orthorhombic magnesium iron oxide (MgFe<sub>3</sub>O<sub>5</sub>) in #63 | r2SCAN+U | shear modulus: 61 GPa | Young's modulus of elasticity: 166 GPa
Ho2GeCl2 in P-3m1 | r2SCAN+rVV10 | shear modulus: 21 GPa | Young's modulus of elasticity: 53 GPa
orthorhombic Y-Fe-Co compound YFeCo in #74 | r²SCAN | shear modulus: 49 GPa | Young's modulus of elasticity: 126 GPa
orthorhombic holmium tantalum nitride (HoTa<sub>2</sub>N<sub>4</sub>) in #63 | r²SCAN | shear modulus: 167 GPa | Young's modulus of elasticity: 416 GPa
orthorhombic Sr-Rh-Sn compound Sr<sub>3</sub>RhSn<sub>3</sub> in #44 | r²SCAN | shear modulus: 19 GPa | Young's modulus of elasticity: 49 GPa
L10 TiGa | r²SCAN | shear modulus: 81 GPa | Young's modulus of elasticity: 201 GPa
rhombohedral Ag-Al compound AgAl<sub>4</sub> in #166 | r²SCAN | shear modulus: 43 GPa | Young's modulus of elasticity: 112 GPa
cubic Ce-Mn-Ni compound CeMnNi<sub>4</sub> in #216 | r²SCAN | shear modulus: 63 GPa | Young's modulus of elasticity: 166 GPa
SrSi6N8 in Imm2 | r²SCAN | shear modulus: 109 GPa | Young's modulus of elasticity: 268 GPa
hexagonal Lu-Pd-Zn compound LuPdZn in #189 | r²SCAN | shear modulus: 26 GPa | Young's modulus of elasticity: 73 GPa
cubic scandium titanium oxide (Sc<sub>3</sub>TiO<sub>6</sub>) in #206 | r²SCAN | shear modulus: 80.4 GPa | Young's modulus of elasticity: 211 GPa
trigonal potassium lanthanum copper arsenide (KLaCu<sub>2</sub>As<sub>2</sub>) in #164 | r²SCAN | shear modulus: 33.9 GPa | Young's modulus of elasticity: 83 GPa
hexagonal gallium hafnium nitride (GaHf<sub>3</sub>N<sub>2</sub>) in #194 | r²SCAN | shear modulus: 125 GPa | Young's modulus of elasticity: 307 GPa
orthorhombic CuAsSe in #60 | r²SCAN | shear modulus: 29 GPa | Young's modulus of elasticity: 75.3 GPa
tetragonal Ga<sub>2</sub>SbP in #122 | r2SCAN+rVV10 | shear modulus: 45 GPa | Young's modulus of elasticity: 112 GPa
tetragonal Ti-Mn-Hg compound Ti<sub>3</sub>Mn<sub>2</sub>Hg in #123 | r²SCAN | shear modulus: 50 GPa | Young's modulus of elasticity: 126 GPa